Compound, Space group, Theory, Energy of mixing from ZrBr2I2 and ZrCl2I2 in the C2/c structure [meV/atom], Hole mass (harmonic mean over directions) [m_e]
BrClI2Zr, C2, rev-vdW-DF2, 0.892, 0.668